DFT results

| Formula | Symmetry | Case | Theory | Result |
|---|---|---|---|---|
| SnPtGe | F-43m | - | WC | DOS within ~0.4 eV of E$_F$ 0.421 states/eV per atom |
| In1 Mn1 V6 | Pm-3, cubic | Zn dopant on a Mn site (Zn$_{Mn}$), 1 in every 4 substituted | SOGGA11 | DOS within ~0.4 eV of E$_F$ 1.112 states/eV per atom |
| Mo2 Ru1 V3 | P4/mmm, tetragonal | Co dopant on a Ru site (Co$_{Ru}$), 1 in every 4 substituted | HSE | DOS within ~0.4 eV of E$_F$ 0.464 states/eV per atom; spin polarization around the Fermi energy 5.38 %; cell spin magnetic moment 3.468 μ_B; largest local spin magnetic moment μ$_{spin}$ 1.961 μ_B |
| L10 NiFe | P4/mmm | Pb substituting for Fe, 1 in 16 | GGA-PBEsol | DOS within ~0.4 eV of E$_F$ 0.800 states/eV per atom; spin polarization around the Fermi energy -33.79 %; largest local spin magnetic moment μ$_{spin}$ 2.672 μ_B |
| Sc3PdCu8 | P3m1 | neutral Pd-on-Sc antisite (next to 12 Cu and 4 Sc), 36-atom cell | N12 | DOS within ~0.4 eV of E$_F$ 0.602 states/eV per atom |
| Hf1 N5 Ti5 | C2/m, monoclinic | Zr dopant on a Hf site (Zr$_{Hf}$), 1 in every 4 substituted | vdW-DF-C09 | DOS within ~0.4 eV of E$_F$ 0.476 states/eV per atom |
| Se8 Sn2 Ta1 V1 | P2/m, monoclinic | Te dopant on a Se site (Te$_{Se}$) (next to 1 Sn and 2 Ta), 1 in every 16 substituted | LDA | DOS within ~0.4 eV of E$_F$ 0.510 states/eV per atom |
| Ni8 Ru1 | I4/mmm, tetragonal | - | r²SCAN | DOS within ~0.4 eV of E$_F$ 0.975 states/eV per atom; spin polarization around the Fermi energy -57.47 %; G$_H$ 106.8 GPa; VRH Young's modulus 275.9 GPa; elastic constant C$_{11}$ 397.3 GPa; elastic constant C$_{12}$ 93.66 GPa |